crystal	symmetry	system	functional	remark	result	measured
Rb₃NaW₂O₈	P-3m1, No. 164	-	r2SCAN+rVV10	-	formation energy per atom -2.38 eV atom⁻¹	-
HfNi2B2	I4/mmm	(103) surface, no spin	DFT (r2SCAN)	-	work function 4.31 eV	-
Cu2HgSnS4	I-42m	-	hybrid DFT (HSE06)	-	formation energy per atom -0.41 eV atom⁻¹	-
Mn₆ZnGaN₂	Fm-3m, No. 225	-	DFT (r2SCAN)	the magnetic order is undecided	largest site-resolved magnetic moment 2.93 μ_B; saturation magnetic polarisation Js 0.00 T; absolute value of the spin polarization at EF 0.00 %; min(E_non-FM) − EFM -47 meV per magnetic atom	-
Li₂SiO₃ (100)	Cmc2₁, No. 36	-	DFT (r2SCAN)	-	surface formation energy 0.69 J/m2	-
KNaLaNbO₅	P4/nmm, No. 129	-	DFT (r2SCAN)	-	total magnetic moment per atom 0.00 μB per atom	-
Sc₃₁SbO₃₂(O₂)₁₆	Cm, No. 8	-	DFT (r2SCAN)	-	total magnetic moment per atom 0.00 μB per atom	-
KNaMg₃O₄	P-1, No. 2	elements: metals	DFT (r2SCAN)	-	minimum site-exchange energy of two unlike atoms -0.44 eV	-
CaMg₇Ni₁₆O₃₂	I-42m, No. 121	-	r2SCAN+U	-	largest site-resolved magnetic moment 0.99 μ_B; saturation magnetic polarisation Js 0.33 T; min(E_non-FM) − EFM 4 meV per magnetic atom	-
BiIn24As7O56	C2	-	DFT (r2SCAN)	-	D_calc 7.17 g/cm³; energy relative to competing phases 40 meV/atom; cohesive energy Ec 4.35 eV atom⁻¹	-
TiNbB₃	Cmcm, No. 63	-	DFT (r2SCAN)	-	average volume per atom 9.7 Å^3/atom	-
ScBe₅	P6/mmm, No. 191	-	DFT (r2SCAN)	-	total magnetic moment per atom 0.00 μB per atom	-
HgZn₂S₃	Cc, No. 9	-	r2SCAN+rVV10	-	formation energy per atom -0.71 eV atom⁻¹	-
La3B2N4	Immm	(001) surface, slab: large	DFT (r2SCAN)	-	r2SCAN-calculated oxygen adsorption energy ΔE_O -1.508 eV	-
α-Ta₅Si₃	I4/mcm, No. 140	-	DFT (r2SCAN)	-	formation energy per atom -0.61 eV atom⁻¹	formation enthalpy -335 kJ/mol, or -0.434 eV/atom (298 K)
Ta6TeSe2	C2/m	-	r2SCAN+D4	-	total magnetic moment per atom 0.00 μB per atom	-
LaNiP	P6₃/mmc, No. 194	-	DFT (r2SCAN)	-	D_calc 6.60 g/cm³; energy relative to competing phases 11 meV/atom; cohesive energy Ec 5.25 eV atom⁻¹; DOS at EF 0.51 per eV per atom	-
Y₁₅VO₁₆(O₂)₈ (010)	Cm, No. 8	-	DFT (r2SCAN)	-	surface formation energy 1.30 J/m2	-
L21 Ni₂TiIn	-	-	DFT-PBEsol	-	total magnetic moment per atom 0.00 μB per atom	-
BaY₂O₂	I4/mmm, No. 139	-	r2SCAN+rVV10	-	total magnetic moment per atom 0.00 μB per atom	-
Cd4GeSe6	Cc	-	r2SCAN+rVV10	-	D_calc 5.69 g/cm³; energy relative to competing phases 1 meV/atom; cohesive energy Ec 2.94 eV atom⁻¹	density 5.57 g/cm³ (monoclinic, directly measured density)
Sr₈Mn₁₅CdSb₁₆	Cm, No. 8	-	r2SCAN+rVV10	-	D_calc 5.32 g/cm³; energy relative to competing phases 2 meV/atom; cohesive energy Ec 3.50 eV atom⁻¹	-
YAgTe₂ (001)	P-42₁m, No. 113	-	RPBE	-	E_ads of H₂O (RPBE) -0.62 eV	-
xenotime-type DyAsO₄	-	substitutional Ge on the As site (Ge_{As})	the study of a defect (r2SCAN, against HSE06's band edges, with one trapped carrier's self-interaction removed)	-	mid-gap defect formation energy in the most favourable chemical-potential limit 0.41 eV	-